compound & symmetry & functional & formation energy [eV/atom] \\
\hline
ordered Cs2Na1.5Li0.5SiO4 & #1 & MACE-MPA-0 (machine-learned potential) & -2.15 \\